Calculated properties

Sc2Ag3Ga2 in No. 12, silicon replacing gallium, 1 of 8 replaced
functional: PET-OMat-S (machine-learned potential)
ΔE_sub: -0.07 eV

La2PdSi3 in No. 191, arsenic replacing silicon, 1 of 12 replaced
functional: r2SCAN+rVV10+SOC
remark: doubtful: it includes the strain energy of another functional's geometry
ΔE_sub: -0.41 eV